Computed values

Q: What does r2SCAN+rVV10 give for Ca3Ga2Cl8 in C2/m?
A: The hole effective mass mh* at 7° from [100] is 1.7 m₀, the effective hole mass along a direction tilted 7° from the normal to the a–b plane is 3.9 m₀ and the m*h,b is 7.8 m₀.

Task: estimate the r2SCAN result for La2MgRh4Bi3 in #115.
Answer: ratio of absorption cross-section to particle volume for a small sphere suspended in water at wavelengths of 400 to 700 nm 17 μm²/μm³ and ratio of absorption cross-section to particle volume for a small sphere suspended in water at wavelengths of 700 to 1350 nm 7.0 μm²/μm³